ωB97M-V//ωB97X-D3(BJ) predicts that the gas-phase dissociation Pt(OH)2⁻ → Pt(OH) + OH⁻ (remark: not checked against measurements) has a dissociation energy at 0 K of 4.23 eV. ωB97M-V//ωB97X-D3(BJ) predicts that the gas-phase dissociation Ti(vinyl)(OMe)3⁻ → Ti(vinyl)(OMe)2 + OCH3⁻ (remark: not checked against measurements) has a dissociation energy at 0 K of 3.30 eV. ωB97M-V//ωB97X-D3(BJ) gives the gas-phase dissociation SnCl4(OMe2)⁺ (in loosely held pieces) → SnCl3(OMe2)⁺ + Cl (remark: not checked against measurements) a dissociation energy at 0 K of 0.58 eV. ωB97M-V//ωB97X-D3(BJ) predicts that the gas-phase dissociation TiCp(NH2)⁺ → TiCp⁺ + NH2 (remark: not checked against measurements) has a dissociation energy at 0 K of 3.68 eV. ωB97M-V//ωB97X-D3(BJ) gives the gas-phase dissociation Zn(OMe)⁺ → Zn⁺ + OCH3 (remark: not checked against measurements; the ion is at best metastable) a dissociation energy at 0 K of 2.09 eV. ωB97M-V//ωB97X-D3(BJ) predicts that the WS⁺ + S dissociation pathway of isolated WS2⁺ (remark: not checked against measurements) has a dissociation energy at 0 K of 4.53 eV. ωB97M-V//ωB97X-D3(BJ) gives the unimolecular decomposition WO(NH2)2⁻ → O⁻ + W(NH2)2 in vacuum (remark: not checked against measurements; a ground state's spin is unsure) a dissociation energy at 0 K of 7.05 eV. ωB97M-V//ωB97X-D3(BJ) predicts that the VF4⁺ + F dissociation pathway of isolated VF5⁺ (remark: not checked against measurements) has a dissociation energy at 0 K of 0.15 eV. ωB97M-V//ωB97X-D3(BJ) gives the gas-phase dissociation CoCl2(OMe2)⁻ (in loosely held pieces) → CoCl(OMe2) + Cl⁻ (remark: not checked against measurements) a dissociation energy at 0 K of 2.09 eV. ωB97M-V//ωB97X-D3(BJ) gives cleavage of free AlH3(OH2)⁺ into AlH2(OH2) and H with the charge retained on the H fragment (remark: not checked against measurements) a dissociation energy at 0 K of 8.22 eV. ωB97M-V//ωB97X-D3(BJ) predicts that the CF3CHF⁺ + H dissociation pathway of isolated CH2FCF3⁺ (parent molecule: 1,1,1,2-tetrafluoroethane) (remark: not checked against measurements) has a dissociation energy at 0 K of 1.93 eV. ωB97M-V//ωB97X-D3(BJ) predicts that the gas-phase dissociation ZrCpF⁺ → ZrCp + F⁺ (remark: not checked against measurements; a ground state's spin is unsure) has a dissociation energy at 0 K of 18.43 eV.